Calculated properties

| compound | case | method | remark | decadic logarithm of Keq at 25 °C |
|---|---|---|---|---|
| reaction [TiO(OH)4]²⁻ + C2H6O2 ⇌ [TiO(C2H4O2)(OH)2]²⁻ + 2 H2O in aqueous solution | ligand, in any protonation state: ethylene glycol | PBE0-D3(BJ)/SMD//B3LYP-D4 with no outer waters | not checked against measurements, and ωB97M-V/SMD's mean absolute error on binding constants is 9.3 log units | 2.8 |
| ligand exchange reaction [TiO(C2H5NO2)(H2O)4]²⁺ + C2H5NO2 → [TiO(C2H5NO2)2(H2O)3]²⁺ + H2O in water | ligand, in any protonation state: glycinate | PBE0-D3(BJ)/SMD//B3LYP-D4 with 12 explicit outer waters | not checked against measurements, and ωB97M-V/SMD's mean absolute error on binding constants is 2.5 log units | -0.1 |